Calculated properties

harmonic transition-state theory on RPBE//rev-vdW-DF2 gives HCOOH* dissociation to COOH* and H* on the Rh(111) surface at a Cp precoverage of 1.3 nm⁻² (slab cell with a surface area of 1.57 nm²) a log10 k_f(200 °C) in s⁻¹ of 6.6, a log10 k_f(300 °C) in s⁻¹ of 7.6, a log10 k_f(400 °C) in s⁻¹ of 8.4 and a log10 of the reverse rate coefficient in s⁻¹ per surface site at 300 °C, for unit coverages of the reacting species of 3.3.

r2SCAN+rVV10 predicts that a neutral Sb atom on N's site in clean GaN(000-1)-(2×2) with Ga adatoms (in-plane supercell area 1.05 nm²) (remark: this method missed its lab check) has a segregation energy from the fifth atomic layer to a top-layer site that bears an adatom (negative if favourable) of -4.83 eV, a threefold-site surface segregation energy relative to the fifth atomic layer (negative if favorable) of -4.34 eV and a segregation energy from the fifth to the third atomic layer (negative if favorable) of -2.40 eV.

harmonic transition-state theory on RPBE//rev-vdW-DF2 gives the reaction CH3CH2I* → C2H5* + I* on Ru(0001) precovered with 4.9 C2H5 per nm² (slab cell with a surface area of 1.02 nm²) (remark: the layer has a lower arrangement that the search missed; the program warned about an electronic state; the search may have missed a lower arrangement of the layer) a log10 of the reverse rate coefficient in s⁻¹ per surface site at 300 °C, for unit coverages of the reacting species of -0.4.

rev-vdW-DF2//r2SCAN+rVV10 gives the reaction Sn* + 4 F* + PEt3(g) → Sn vacancy + SnF4(PEt3)(g) at a top Sn atom (originally bonded to 5 O and 1 F) on rutile SnO2(110) fluorinated to a coverage of 9.3 F atoms/nm² (1.29 nm² slab cell) (remark: not checked against measurements; sensitive to the slab's thickness) an energy of the overall reaction per atom removed of 3.16 eV.